Calculated properties

compound  space group  functional  result
NiSbO$_4$  I4$_1$md  HSE  max. atomic spin moment m$_s$ 1.195 μB
Cd$_4$ZnSTe$_4$  R3m  HISS  computed min. direct gap 1.518 eV; hole effective mass m$_h$* harmonically averaged over directions 0.297 m₀